First-principles data

crystal & space group & method & result \\
\hline
ScTi2NiIr2Al3 & Amm2 & DFT-r2SCAN & magnitude of C$_{Q}$(Ti) 22.6 MHz; highest Ti NQR frequency 4.81 MHz; EFG V$_{zz}$ (Ni) 3.59 ×10²¹ V/m²; EFG asymmetry parameter η at the Ni site 0.21; magnitude of C$_{Q}$(Ni) 14.0 MHz; highest Ni NQR frequency 7.07 MHz \\
monoclinic Cu$_{2}$MgP$_{2}$O$_{8}$ & C2 & r²SCAN shifted to the HSE06 gap & direct optical absorption onset E$_{onset}$ at 1 μm⁻¹ 3.79 eV; calculated absorption onset relative to the band gap 0.01 eV; direct optical absorption onset E$_{onset}$ at 10 μm⁻¹ 4.16 eV; direct-transition absorption coefficient α(589 nm) 0.00 per μm; ideal solar cell efficiency for a 0.5 μm thick absorber with direct absorption only 0.3 % \\
orthorhombic PuFr$_{2}$O$_{3}$ & Cmc2$_{1}$ & r²SCAN+rVV10 & ΔE$_{f}$ -2.42 eV per atom \\
C16H18BrNO2 & P21 & r²SCAN with spin–orbit coupling & VB spin splitting 1 meV; conduction-band spin splitting 0.00 meV \\
monoclinic SnCdCsCl$_{5}$ & C2/c & r²SCAN+rVV10 & mean Bader charge on cesium atoms 0.88 e; mean Bader charge on cadmium atoms 1.17 e; mean Bader charge on tin atoms 1.37 e; mean Bader charge on chlorine atoms -0.68 e \\
hexagonal InTa$_{4}$GeC$_{2}$ & P-6m2 & DFT-r2SCAN & C$_{11}$ 294 GPa; C$_{12}$ 126 GPa; C$_{13}$ 171 GPa; C$_{33}$ 297 GPa; C$_{44}$ 148 GPa \\
cubic V$_{6}$SiP & Pm-3 & DFT-r2SCAN & DOS at the Fermi level 1.14 per eV per atom \\
monoclinic CrBF$_{5}$ & C2/c & r²SCAN+U & number of electrons in occupied 3d states per Cr atom 4.3; Cr 3d-band center vs. VBM (occupied states) -1.38 eV; number of electrons in occupied 2p states per B atom 0.8; B 2p-band center vs. VBM (occupied states) -9.18 eV; number of electrons in occupied 2p states per F atom 5.6; F 2p-band center vs. VBM (occupied states) -6.57 eV \\
Ca5Mn8O13 & R3m & r²SCAN+U & electron effective mass in the ab plane 0.34 m0 \\
monoclinic Sr$_{3}$Cu$_{3}$P$_{4}$O$_{16}$ & P2$_{1}$/c & DFT-r2SCAN & hole effective mass along the b axis 1.7 m0; effective mass of holes in the a direction 39 m0 \\
trigonal Zn$_{2}$LiK$_{3}$F$_{9}$ & P-3m1 & DFT-r2SCAN & orbital-resolved DOS at E$_{F}$ for Zn 3d (eV⁻¹ per Zn atom) 0.42; orbital-resolved DOS at E$_{F}$ for F 2p (eV⁻¹ per F atom) 0.21 \\
fresnoite (TiBa$_{2}$Si$_{2}$O$_{8}$) & - & r²SCAN with spin–orbit coupling & VB spin splitting 2 meV; conduction-band spin splitting 0.00 meV \\
cubic W$_{4}$GaS$_{8}$ & F-43m & DFT-r2SCAN & net spin moment μ$_{S}$ from a spin-orbit calculation 0.23 μB per formula unit \\
orthorhombic C$_{3}$H$_{10}$N$_{2}$TeZn & Pbcm & r²SCAN+rVV10 & electron band mass 0.61 m0 \\
monoclinic Sr(OH)Br (strontium hydroxide bromide) & C2/m & DFT-r2SCAN & C$_{44}$ 7.8 GPa; C$_{55}$ 12.9 GPa; C$_{66}$ 9.3 GPa; C$_{15}$ 4.7 GPa; C$_{25}$ 1.2 GPa; C$_{35}$ 1.3 GPa \\
orthorhombic CmRuCu & Imma & DFT-r2SCAN & shortest Cu–Cu bond length 2.51 Å; shortest Ru–Ru bond length 2.63 Å; closest curium–ruthenium separation 3.00 Å \\